Computed values

Task: estimate the r2SCAN result for LiTiIrSn (space group F-43m).
Answer: ΔHf -0.75 eV per atom

Task: estimate the PBEsol result for InLi2AsI6 (space group R-3).
Answer: ΔHf -0.84 eV per atom

Task: estimate the PBEsol result for rhombohedral double perovskite NiMnLa2O6.
Answer: ΔHf -2.58 eV per atom

Task: estimate the r²SCAN+rVV10 result for Pd2NiLa3Mg3 (space group P-62m).
Answer: ΔHf -0.49 eV per atom

Task: estimate the PBEsol result for Pt2NiCo (space group Pmmm) (Pmmm configuration, 17% heteroatomic pairs).
Answer: ΔHf -0.09 eV per atom

Task: estimate the PBEsol result for Ga2Se3 (space group P61).
Answer: ΔHf -0.56 eV per atom
As measured, Ga2Se3 (phase not stated) has a formation enthalpy of -406 kJ/mol, or -0.841 eV/atom (298 K, emf cell).

Q: What does LDA give for ZrSiC2 (space group Pmm2) (remark: doubtful: it includes the strain energy of another functional's geometry)?
A: The ΔHf is 0.36 eV per atom.

Task: estimate the HSE06 result for Ga4AsTe3 (space group Cmmm) (remark: doubtful: it includes the strain energy of another functional's geometry).
Answer: ΔHf -0.20 eV per atom